Calculated properties

r²SCAN predicts that the 12 O atoms (those within 4 Å of the defect) at an O vacancy (charge +2; the missing O was bonded to 2 In, 1 Ga and 1 Zn; nearest metals In at 2.3 Å, Zn at 2.4 Å, In at 2.4 Å, Ga at 2.7 Å and Zn at 3.2 Å) in amorphous InGaZnO4 (cooled at 3 K/ps) (remark: not checked against measurements; a learned potential made the glass; without the cell's charged background, about 0.2 eV higher per unit of positive charge) has an average initial-state O 1s core-level binding energy shift relative to the same atoms in the defect-free structure of 0.36 eV.
rev-vdW-DF2 predicts that Ru(CO)4 on O/Ru(0001) at an O precoverage of 7.9 atoms/nm² (1.02 nm² cell) (remark: this method missed its lab check on clean surfaces) has an adsorption energy (negative values indicate binding) of -2.74 eV.